First-principles data

With r2SCAN0, we obtain for Hf$_2$TiSi$_3$O$_{12}$ (space group P2, monoclinic) (remark: doubtful: it includes the strain energy of another functional's geometry) an energy of mixing from TiSiO4 and HfSiO4 in the P2 structure of -13.22 meV/atom.